Calculated properties

| compound | space group | system | functional | remark | result |
|---|---|---|---|---|---|
| bixbyite indium oxide | Ia-3 | Hf replacing In next to F at an interstitial site, In site (6 × O, 2.13–2.23 Å), q = 0 | r²SCAN | - | Bader atomic charge at a single O site (distance to defect centre: 5.8 Å) -1.29 e |
| bixbyite yttrium oxide | - | Al replacing Y next to N replacing O, Y site (6 × O, 2.25–2.33 Å), q = +3 | r²SCAN | - | Bader atomic charge at a single O site (distance to defect centre: 2.0 Å) -0.98 e; Bader atomic charge at a single O site (distance to defect centre: 2.1 Å) -0.96 e; Bader atomic charge at a single O site (distance to defect centre: 2.3 Å) -1.57 e; Bader atomic charge at a single O site (distance to defect centre: 2.6 Å) -1.57 e; Bader atomic charge at a single Y site (distance to defect centre: 3.0 Å) 2.17 e; Bader atomic charge at a single O site (distance to defect centre: 3.0 Å) -1.56 e |
| bare β-Ga2O3(010) | - | O atom (bonded to Mo, and to Ga of the surface) of intact adsorbed MoO2Cl2, coverage 0.73 per nm² | r2SCAN on r2SCAN+rVV10 geometries | the surface is metastable, as it has a lower form; at best metastable, as a reacted form is lower | ground-state Bader charge of O -0.96 e |
| (101)-oriented α-cristobalite SiO2 with a single-silanol surface concentration of 4.9 × 10¹⁴ cm⁻² | - | surface O atom (bonded to H and Si, and to In of the adsorbate; donating an H bond to O; 0.1 Å below the adsorbate-free surface's top heavy atom) beside the adsorbed product of the step O-InCl2* + Sb(SiMe3)3 → O-InCl(Sb(SiMe3)2)* + SiMe3Cl (earlier: InCl3 monomer binds at O-H and loses Cl as HCl), θ = 0.61 nm⁻² | r2SCAN on r2SCAN+rVV10 geometries | the product may have lower forms; less sure, as electrons probably drifted into a level that the hole pulls down | atoms-in-molecules (AIM) charge on O with the core vacancy present and its charge counted -0.92 e |